DFT results

Task: estimate the PBE result for cubic CoMnSr2O6 (Fm-3m, cubic).
Answer: density of electronic states g(E) within roughly 0.2 eV on either side of the Fermi level 0.737 states/eV per atom, spin polarisation near the Fermi level -12.23 % and maximum site-projected spin moment 2.738 μ_B

Q: What does PBE give for orthorhombic NiFeB2 (Amm2, orthorhombic) (+2.4% equibiaxial strain in (001), other strain components zero)?
A: The density of electronic states g(E) within roughly 0.2 eV on either side of the Fermi level is 0.385 states/eV per atom, the mean magnitude of the group velocity on the Fermi surface is 3.473 10⁵ m/s, the spin polarisation near the Fermi level is 12.30 %, the maximum site-projected spin moment is 1.289 μ_B, the elastic strain energy is 16.19 meV atom⁻¹ and the average in-plane stress (tensile positive) is 12.91 GPa.

Q: What does PBEsol give for rhombohedral PtLiF6 (R-3, rhombohedral) (+0.75% biaxial strain parallel to (0001))?
A: The density of electronic states g(E) within roughly 0.2 eV on either side of the Fermi level is 0.966 states/eV per atom, the elastic strain energy is -0.258 meV atom⁻¹ and the average in-plane stress (tensile positive) is 0.218 GPa.

Q: What does PBEsol give for CoNiSi4 (R-3m)?
A: The density of electronic states g(E) within roughly 0.2 eV on either side of the Fermi level is 0.179 states/eV per atom.

Task: estimate the PW91 result for rhombohedral V2Ti2WC5 (R3m, rhombohedral) (+2.4% biaxial strain parallel to (0001)).
Answer: density of electronic states g(E) within roughly 0.2 eV on either side of the Fermi level 0.380 states/eV per atom

Q: What does PBE give for tetragonal GaAlNa (P4/nmm, tetragonal) (remark: doubtful)?
A: The density of electronic states g(E) within roughly 0.2 eV on either side of the Fermi level is 0.378 states/eV per atom.

Task: estimate the PBE result for tetragonal PVO3 (P4mm, tetragonal) (under an applied pressure of 5 GPa).
Answer: density of electronic states g(E) within roughly 0.2 eV on either side of the Fermi level 0.385 states/eV per atom, spin polarisation near the Fermi level 52.87 % and maximum site-projected spin moment 1.147 μ_B

Q: What does PBE+SOC give for cubic Ta4GeC3 (P-43m, cubic)?
A: The density of electronic states g(E) within roughly 0.2 eV on either side of the Fermi level is 0.382 states/eV per atom.

Task: estimate the PBEsol result for rhombohedral Ti3WHfC5 (R3m, rhombohedral) (-1.5% biaxial strain parallel to (0001)).
Answer: density of electronic states g(E) within roughly 0.2 eV on either side of the Fermi level 0.211 states/eV per atom, elastic strain energy 8.988 meV atom⁻¹ and average in-plane stress (tensile positive) -9.437 GPa

Q: What does r2SCAN give for Pd4Se (P-421c)?
A: The density of electronic states g(E) within roughly 0.2 eV on either side of the Fermi level is 0.454 states/eV per atom.

Task: estimate the PBEsol result for hexagonal PbNi4MgSi2 (P-6m2, hexagonal).
Answer: density of electronic states g(E) within roughly 0.2 eV on either side of the Fermi level 0.299 states/eV per atom

Q: What does WC give for ε-titanium(II) hydride (+0.5% biaxial strain parallel to (110))?
A: The density of electronic states g(E) within roughly 0.2 eV on either side of the Fermi level is 0.398 states/eV per atom and the mean magnitude of the group velocity on the Fermi surface is 2.325 10⁵ m/s.

Q: What does SCAN give for tetragonal ordered HgS0.2Te0.8 (I4/mmm, tetragonal) (under an applied pressure of 1.5 GPa)?
A: The density of electronic states g(E) within roughly 0.2 eV on either side of the Fermi level is 0.532 states/eV per atom.

Task: estimate the PBEsol result for TaNb2P3 (Cm).
Answer: density of electronic states g(E) within roughly 0.2 eV on either side of the Fermi level 0.193 states/eV per atom

Q: What does rev-vdW-DF2 give for VWS2Se2 (P3m1) (on the lattice of NbWS2Se2)?
A: The density of electronic states g(E) within roughly 0.2 eV on either side of the Fermi level is 0.315 states/eV per atom, the spin polarisation near the Fermi level is -46.30 % and the maximum site-projected spin moment is 0.753 μ_B.

Task: estimate the AM05 result for Ge5SiC2 (R3m) (-2% biaxial strain in the (0001) plane).
Answer: density of electronic states g(E) within roughly 0.2 eV on either side of the Fermi level 0.139 states/eV per atom, elastic strain energy 7.525 meV atom⁻¹ and average in-plane stress (tensile positive) -3.711 GPa

Task: estimate the PBEsol result for cubic ordered Sn0.125Ge0.875 (P-43m, cubic) (remark: doubtful).
Answer: density of electronic states g(E) within roughly 0.2 eV on either side of the Fermi level 0.035 states/eV per atom

Q: What does PBE give for rhombohedral ordered RuGe0.2Si0.8 (R-3m, rhombohedral) (+3.6% [1-100]/[11-20] shear strain)?
A: The density of electronic states g(E) within roughly 0.2 eV on either side of the Fermi level is 0.146 states/eV per atom.

Q: What does PBE give for Sr2MnFeO6 (P4/mmm) (+1.5% biaxial strain in the (001) plane) (remark: doubtful)?
A: The density of electronic states g(E) within roughly 0.2 eV on either side of the Fermi level is 0.142 states/eV per atom and the spin polarisation near the Fermi level is 28.88 %.

Q: What does r2SCAN give for orthorhombic ordered NbAs0.25P0.75 (Pmm2, orthorhombic) (+1% biaxial strain parallel to (001))?
A: The density of electronic states g(E) within roughly 0.2 eV on either side of the Fermi level is 0.127 states/eV per atom, the elastic strain energy is 3.559 meV atom⁻¹ and the average in-plane stress (tensile positive) is 3.612 GPa.

Q: What does WC give for α-elemental tin (Fd-3m, cubic) (under an applied pressure of 2 GPa)?
A: The density of electronic states g(E) within roughly 0.2 eV on either side of the Fermi level is 0.051 states/eV per atom.

Task: estimate the r2SCAN result for cubic MnZn3 (Pm-3m, cubic) (remark: not the ground state).
Answer: density of electronic states g(E) within roughly 0.2 eV on either side of the Fermi level 0.474 states/eV per atom, mean magnitude of the group velocity on the Fermi surface 6.676 10⁵ m/s, spin polarisation near the Fermi level -44.52 % and maximum site-projected spin moment 3.566 μ_B
Measurements on MnZn3 (α) find an ordered moment of 2.5 μB (for Mn, neutron diffraction).

Q: What does PBEsol give for hexagonal PbTaSe2 (P-6m2, hexagonal) (ε = -3% along [11-20], all other strain components zero)?
A: The density of electronic states g(E) within roughly 0.2 eV on either side of the Fermi level is 0.405 states/eV per atom, the mean magnitude of the group velocity on the Fermi surface is 5.063 10⁵ m/s and the uniaxial stress (tension positive) is -4.610 GPa.

Q: What does LDA give for orthorhombic SbAl3P3As (Pmm2, orthorhombic)?
A: The density of electronic states g(E) within roughly 0.2 eV on either side of the Fermi level is 0.245 states/eV per atom.

Task: estimate the PBE result for hexagonal cadmium(II) telluride (CdTe) (P63/mmc, hexagonal) (under an applied pressure of 1 GPa).
Answer: density of electronic states g(E) within roughly 0.2 eV on either side of the Fermi level 0.194 states/eV per atom and mean magnitude of the group velocity on the Fermi surface 4.771 10⁵ m/s

Task: estimate the r2SCAN result for tetragonal manganese tetraphosphide (MnP4) (I4/mmm, tetragonal) (I4/mmm starting geometry) (remark: not the ground state).
Answer: density of electronic states g(E) within roughly 0.2 eV on either side of the Fermi level 0.432 states/eV per atom, spin polarisation near the Fermi level -4.99 % and maximum site-projected spin moment 2.732 μ_B

Task: estimate the LDA result for CaTaO3 (Pm-3m) (on the lattice of SrTaO3).
Answer: density of electronic states g(E) within roughly 0.2 eV on either side of the Fermi level 0.230 states/eV per atom

Q: What does PBE give for rock salt yttrium monoarsenide (under an applied pressure of 3 GPa)?
A: The density of electronic states g(E) within roughly 0.2 eV on either side of the Fermi level is 0.113 states/eV per atom.

Task: estimate the r2SCAN result for TiSSe (P63mc) (remark: doubtful).
Answer: density of electronic states g(E) within roughly 0.2 eV on either side of the Fermi level 0.135 states/eV per atom

Task: estimate the PBE result for orthorhombic NiHfSi2 (Pmn21, orthorhombic).
Answer: density of electronic states g(E) within roughly 0.2 eV on either side of the Fermi level 0.293 states/eV per atom

Q: What does PBE give for orthorhombic Sn8CuAu (C222, orthorhombic)?
A: The density of electronic states g(E) within roughly 0.2 eV on either side of the Fermi level is 0.445 states/eV per atom.

Q: What does PW91 give for orthorhombic ordered Hf0.4Zr0.2Ti0.4N (Imm2, orthorhombic)?
A: The density of electronic states g(E) within roughly 0.2 eV on either side of the Fermi level is 0.351 states/eV per atom.